Computed values

Crystal; Symmetry; Theory; Mean density of states in a window of roughly ±0.2 eV centred on E_F [states/eV per atom]; Mean carrier speed at the Fermi energy [10⁵ m/s]
TiPtAg; I4mm; LAK; 0.447; 3.953